Calculated properties

rock-salt CaO [Fm-3m], +1.6% uniaxial strain along [111] by GW (G0W0@PBE) => calculated E_gap 5.9 eV [expt.: unstrained CaO (NaCl type, Fm-3m): band gap 7.0 eV (approximate value)]